{"formula": "diffusion of the interstitial H along the (103)[010] symmetric tilt grain boundary in C11b WSi2", "xc": "DFT-r2SCAN", "remark": "not checked against measurements", "segregation energy from the same defect in bulk WSi2 (negative if bound) [eV]": -0.07}
{"formula": "monoclinic HfO2", "sg": "P21/c", "case": "Lu on Hf's site next to S on O's site, charge 0, spin 1/2, on the O site with 3 Hf at a mean 2.08 Å, about C1 symmetry, nucleus: O with 3 Hf at 2.08 to 2.15 Å, 2.57 Å from the atom with the most spin", "xc": "PBEsol on HSE06 geometries", "remark": "this charge is never the stable one", "isotropic ¹⁷O hyperfine coupling a [MHz]": -5.55, "axial ¹⁷O hyperfine coupling b (A∥ = a + 2b) [MHz]": -5.98, "quadrupole coupling eQVzz/h of ¹⁷O [MHz]": -1.13, "net spin on the atom (in its Voronoi cell) [electrons]": 0.038}
{"formula": "amorphous In-Ga-O with In:Ga = 2:1", "case": "O atom (bonded to 2 In and 2 Ga; 2.61 Å from the defect) at an O vacancy (charge 0; the missing O was bonded to 2 In and 1 Ga; nearest metals In at 1.7 Å, Ga at 1.9 Å, In at 2.4 Å, In at 3.4 Å and In at 3.4 Å)", "xc": "HSE06 on r2SCAN geometries", "remark": "such values missed their lab check; a learned potential made the glass; it may ionize in a larger cell", "quadrupole coupling C_Q of ¹⁷O [MHz]": 2.07}
{"formula": "Ru(0001)-(1×1)-H with H in all fcc hollows", "case": "O atom (in C8H21HfO4; bonded to C and Hf; O-C 1.40 Å, O-Hf 1.91 Å) of reacted Hf(OEt)4 (turned into C8H21HfO4 (with H from the slab, on Ru)), at a coverage of 0.63/nm²", "xc": "PBEsol ΔSCF on r2SCAN+rVV10 geometries", "remark": "not checked against measurements; other products may be lower", "core-level O 1s binding-energy shift (relative to O bonded to C and Hf in gaseous Hf(OEt)4, a mean over 4 such atoms, after adding the adsorbate-free surface's work function) [eV]": -0.77}
{"formula": "α-cristobalite SiO2(101) at a hydroxyl coverage of 4.9 nm⁻² (one OH per silanol Si)", "case": "reaction Y-O-H* + SiMe3(NMe2) → Y-O-SiMe3* + HNMe2 (next cycle's ligand exchange; following O-H* + YCp3 → O-Y(C5H5)2* + CpH and then O-Y(C5H5)2* + H2O → O-Y(C5H5)(OH)* + CpH and then O-Y(C5H5)(OH)* + H2O → O-Y(OH)2* + CpH; the grafted Y is bonded to three O and one OH of the surface), 1.63 nm² supercell", "xc": "HSE06-D3(BJ)//r2SCAN+rVV10", "remark": "a surface group had already gained or lost an atom, unlike in the equation; the reference surface relaxed to a lower form; the starting fragment isn't quite the equation's", "calculated gap of the thin slab with its surface states (before the step) [eV]": 6.19, "highest occupied level of the slab (before the step, relative to vacuum) [eV]": -7.60, "lowest unoccupied level of the slab (before the step, relative to vacuum) [eV]": -1.41, "calculated gap of the thin slab with its surface states (after the step, with any gaseous product gone) [eV]": 6.08, "highest occupied level of the slab (after the step, with any gaseous product gone, relative to vacuum) [eV]": -7.36, "lowest unoccupied level of the slab (after the step, with any gaseous product gone, relative to vacuum) [eV]": -1.28}
{"formula": "substitutional Ta at a top-layer Al site of the Al/Ru-terminated RuAl(110) surface", "xc": "r2SCAN+rVV10 on rescaled rev-vdW-DF2 geometries", "remark": "the same calculation in rev-vdW-DF2 missed its lab check on pure metals; the slab may have a lower magnetic state", "substitution energy (Ta taken from solid Ta, Al returned to solid Al) [eV]": -0.01, "segregation energy (from the like site 4.2 Å deep, negative if this site is favored) [eV]": 0.51}
{"formula": "amorphous InGaZnO4 surface with OH at an areal density of 6.9 nm⁻²", "case": "C atom (in C2H7O3Sn; bonded to 3 H and O; one of 2 alike) of the adsorbed product of the step O-Sn(OMe)3* + H2O → O-Sn(OH)(OMe)2* + MeOH (earlier: Sn(OMe)4 monomer binds at O-H and loses OMe as MeOH), at a coverage of 0.86/nm²", "xc": "HSE06 ΔSCF on r2SCAN+rVV10 geometries", "remark": "its lab check passed, but had no case like this; one small patch, and a learned potential made the glass; the surface is metastable, as it has a lower form; the product may have lower forms", "core-level C 1s binding energy (from the vacuum level of the adsorbate-free surface, calibrated to one measured line) [eV]": 291.05}
{"formula": "CH3CH2OH(ads) → CH2CH2OH(ads) + H(ads) on Mo(110) at a Cl precoverage of 8.9 nm⁻²", "case": "surface cell area 1.12 nm²", "xc": "RPBE//rev-vdW-DF2", "remark": "the layer rearranges into a higher form than its reference, and a lower one may exist; the reactant is unbound in this method, so this means little", "activation barrier from the adsorbed reactant [eV]": 2.64}
{"formula": "elementary step HCHO* → HCO* + H* on Ir(111) precovered with 1.9 cyclopentadienyl groups per nm²", "case": "surface cell area 1.61 nm²", "xc": "harmonic transition-state theory on optB88-vdW//rev-vdW-DF2", "remark": "the same calculation in rev-vdW-DF2 missed its lab check on clean surfaces' barriers; the layer has a lower arrangement that the search missed; any barrier to entering the layer is left out; the saddle is mainly another motion than the bond's breaking", "log10 of the reaction probability per collision from the gas (300 °C, if the layer doesn't block it)": 0.0}
{"formula": "amorphous In-Zn-O with In:Zn = 1:5", "case": "Zn atom (bonded to 4 O at 1.95 to 2.04 Å), sample 4, generated by quenching, no defect introduced", "xc": "r2SCAN with semicore states", "remark": "such values missed their lab check; a learned potential made the glass", "quadrupole coupling C_Q of ⁶⁷Zn [MHz]": 18.5}
{"formula": "product complex of the gas-phase protolysis Cu(iPr-amd) + H2O2 → Cu(OOH) + HiPr-amd", "case": "singlet; HiPr-amd: N,N'-diisopropylacetamidine, iPr-amd: N,N'-diisopropylacetamidinate", "xc": "ωB97X-D3(BJ)", "entropy at 298 K and 1 bar relative to the separated reactants [J/(mol K)]": -159.5, "total Hirshfeld charge on the first reactant's atoms [e]": 0.35}
{"formula": "wurtzite GaN", "sg": "P63mc", "case": "Ca on Ga's site next to Si on Ga's site, net spin 1 μB at charge +1 and 0 μB at charge 0", "xc": "DD-r2SCAN", "remark": "such values missed their lab check", "effective phonon energy (charge +1, along the +1/0 configuration coordinate) [meV]": 32, "relaxation energy (charge 0, from the geometry of charge +1) [eV]": 0.68, "Huang Rhys factor (charge 0, from the geometry of charge +1)": 17, "effective phonon energy (charge 0, along the +1/0 configuration coordinate) [meV]": 35, "emission width at 0 K (electron capture at charge +1) [eV]": 0.42}
{"formula": "non-crystalline La2Hf2O7", "case": "reaction La-O + H2O → La-OH + H-O of one molecule with one La-O bond, at one 2.42 Å La–O bond chosen for a low-energy transition state, attacked La bonded to 6 O, leaving O bonded to 1 Hf and 2 La at 104° and 131° to that bond, in the product", "xc": "r2SCAN+rVV10", "remark": "a learned potential made the glass; other bonds change too; the attacked bond doesn't fully break", "distance from the attacked La to the leaving O [Å]": 2.64, "distance from the attacked La to the molecule's O [Å]": 2.59, "distance from the molecule's O to the transferred H [Å]": 2.31, "distance from the leaving O to the transferred H [Å]": 0.98}
{"formula": "SiHCl3 on unpassivated GaAs(110)", "case": "molecular adsorption, coverage 0.74 nm⁻²", "xc": "HSE06-D3//r2SCAN+rVV10", "remark": "the same calculation in r2SCAN+rVV10 missed its lab check; at best metastable, as a reacted form is lower in r2SCAN+rVV10", "adsorption energy (negative if bound) [eV]": -0.67}
{"formula": "c-In2O3", "case": "iridium replacing indium, In sublattice position coordinated by 6 O atoms, mean separation 2.18 Å, total spin magnetization 1 μB (charge state +1), 0 μB (charge state 0)", "xc": "DD-r2SCAN", "transition level above valence band (+1/0) [eV]": 2.60, "transition level below conduction band (+1/0) [eV]": 0.92}
{"formula": "zinc-blende ZnSe", "case": "nitrogen replacing selenium complexed with a selenium vacancy, charge +1, Cs symmetry, local vibrational mode: the 2nd highest of 4", "xc": "DFT-r2SCAN", "remark": "the structure may be metastable in r2SCAN", "harmonic wavenumber [cm-1]": 555, "harmonic wavenumber (64-site cell, one k-point) [cm-1]": 555, "harmonic wavenumber (¹⁵N in place of ¹⁴N at the defect's N) [cm-1]": 537}
{"formula": "B1 MgO", "case": "cadmium replacing magnesium complexed with a magnesium vacancy, lowest-energy state along the hop path", "xc": "DFT-r2SCAN", "remark": "not checked against measurements", "relaxation volume (charge -2, Fermi level at the valence band top) [Å³]": 12.9, "relaxation volume (charge -2, Fermi level at the conduction band bottom) [Å³]": -6.7}
{"formula": "(0001) face of bare rhenium", "case": "ordered monolayer of the thiol C18H38S (R-SH → RS* + ½ H2, R = octadecyl), coverage 5.08 molecules nm⁻², 1 per surface cell", "xc": "optB88-vdW on rev-vdW-DF2 geometries", "remark": "not checked against measurements; noisy by about 0.05 eV", "work function of the uncoated surface [eV]": 5.25}
{"formula": "heavily Be-doped 4H-SiC (P6_3mc) with 2.78% substitution on the Si sublattice (1.3×10²¹ cm⁻³)", "case": "periodic array of neutral dopants, hexagonal site next to 4 C, undoped r2SCAN lattice, site symmetry 3m", "xc": "DFT-r2SCAN", "remark": "not checked against measurements; another form is close in energy, and other methods may prefer it", "mean nearest-neighbor distance of Be [Å]": 1.918, "shortest nearest-neighbor distance of Be [Å]": 1.802, "longest nearest-neighbor distance of Be [Å]": 1.957, "displacement of Be from the lattice site [Å]": 0.09, "magnetic moment per dopant [μB]": 0.47, "mean nearest-neighbor distance of the replaced atom in the undoped host [Å]": 1.888}
{"formula": "H-passivated Ge(111) slab, one H per top Ge atom, with 4.8 H per square nanometre adsorbed on it", "case": "reaction H(g) → H(surface), 1.25 nm² surface cell", "xc": "RPBE//r2SCAN+rVV10", "remark": "r2SCAN+rVV10 missed its lab check on metals; a rebuilt layer, which a real surface needn't reach", "mean reaction energy (from zero up to this coverage) [eV]": -2.00}
{"formula": "hexagonal La2O3", "sg": "P-3m1, no. 164", "case": "fluorine replacing oxygen complexed with an oxygen vacancy, charge -1, spin 1, on the O site with 6 La at a mean 2.73 Å and the O site with 4 La at a mean 2.39 Å, about Cs symmetry, nucleus: La with 5 O at 2.31 to 2.84 Å and 1 F at 2.95 Å, 3.81 Å from the atom with the most spin, mean of 2 alike", "xc": "PBEsol on HSE06 geometries", "net spin on the atom (in its Voronoi cell) [electrons]": 0.159}
{"formula": "amorphous Ga-Zn-O with Ga:Zn = 1:5", "case": "O atom (bonded to 4 Zn; 3.84 Å from the defect) at interstitial H (charge +1; as a hydroxyl; nearest metals Zn at 2.3 Å, Zn at 2.5 Å, Zn at 2.5 Å, Zn at 2.6 Å and Zn at 2.7 Å)", "xc": "DFT-r2SCAN", "remark": "such values missed their lab check; a learned potential made the glass", "quadrupole coupling C_Q of ¹⁷O [MHz]": -1.91, "field-gradient asymmetry η": 0.70}
{"formula": "amorphous Ga-Zn-O with Ga:Zn = 5:1", "case": "O atom (neighbours Ga at 1.82 Å (which has 4 O), Ga at 1.84 Å (4 O), Zn at 2.00 Å (4 O)), non-defective cell, melt-quench realization 7, spectrum broadened by 1 eV, photon energies calibrated using the experimental ZnO peak", "xc": "LAK with a full core hole on r2SCAN geometries", "remark": "such values missed their lab check; a learned potential made the glass", "onset of the O K-edge absorption (where the cross-section reaches 0.25 Mb) [eV]": 532.84, "centroid of the O K-edge absorption (over 528 to 548 eV) [eV]": 538.58, "peak energy of the O K-edge absorption (1st of 2 peaks) [eV]": 535.2, "peak energy of the O K-edge absorption (2nd of 2 peaks) [eV]": 539.2}
{"formula": "gas-phase reaction CH3CH2NH2 → C2H5 + NH2", "xc": "a collision-limit estimate on ωB97M-V//PBE0-D3(BJ) with Lindemann falloff", "remark": "not checked against measurements", "log10 of an upper bound on the rate constant in s⁻¹ (300 °C, in 100 Pa of N2)": -13.4}